Calculated properties

| Formula | Symmetry | Case | Theory | Remark | Substitution energy [eV] |
|---|---|---|---|---|---|
| BaTlAs | P3m1 | Zn-for-Tl substitution, 1 out of 9 | DFT (r2SCAN) | - | 0.69 |
| monoclinic H2CdO2 | - | Zn-for-Cd substitution, 1 out of 6 | MACE-MPA-0 (machine-learned potential) | - | -0.34 |
| HfVS4 | P-3m1 | Ga substituting for V, 1 in 6 | HSE06+D3(BJ) | - | 2.17 |
| BaTiO3 | C222_1 | Y-for-Ba substitution (site 1 of 2), 1 out of 6 | AM05 | doubtful: it includes the strain energy of another functional's geometry | 0.28 |
| FeIn2Se4 | I-4 | Bi substituting for Fe, 1 in 5 | r²SCAN+rVV10 | doubtful: it includes the strain energy of another functional's geometry | 1.09 |
| W5MoIr5Cu | Pm | Ta substituting for W (site 5 of 5), 1 in 10 | DFT (r2SCAN) | - | -0.62 |
| anatase TiO2 | - | Zn-for-Ti substitution, 1 out of 10 | PET-OMat-S (machine-learned potential) | - | 8.58 |
| In5GaP4As2 | P-4m2 | Ge substituting for P (next to 4 In), 1 in 8 | r²SCAN+rVV10 | - | 1.55 |